DFT results

| compound | symmetry | case | theory | result |
|---|---|---|---|---|
| NiAl₂Cl₈ | C2/c, monoclinic | - | r2SCAN+U+rVV10 | calculated band gap 3.2 eV |
| Ba₂TiO₄ | I4/mmm, tetragonal | - | DFT-r2SCAN | electronic permittivity by r2SCAN 4.75 |
| LiYVO₄ | Cmcm, orthorhombic | - | DFT-r2SCAN | shear modulus 46 GPa; Young's modulus 121 GPa |
| (110)-oriented Pd₉Pb surface | Cmmm, orthorhombic | - | DFT-r2SCAN | surface energy 1.6 J/m2 |
| Cr6CN3 | R3 | - | DFT-r2SCAN | shear modulus 115 GPa; Young's modulus 286 GPa |
| YScO3 | R3c | - | DFT-r2SCAN | Debye mean of the sound speeds 4.51 km/s; highest sound speed in any direction 8.10 km/s; lowest sound speed in any direction 3.88 km/s; acoustic impedance of a polycrystal 35.0 MRayl; least lattice thermal conductivity at 300 K by Cahill's model 1.25 W/(m K) |
| TiVN₂ | R3̄m, rhombohedral | j: 0.3, double counting: following, bands: r2scan, kelvin: 600 | r2SCAN+DMFT at 600 K with J = 0.3 eV | magnetic ions' share of the states at the poorer edge of the gap by DMFT, taken as 0 if there is no gap or a wide band sets it 0.00 % |
| Zn₄Sn₅Bi₆Te | F4̄3m, cubic | - | r2SCAN with spin-orbit coupling | inversion energy by r2SCAN (negative if inverted) -0.38 eV |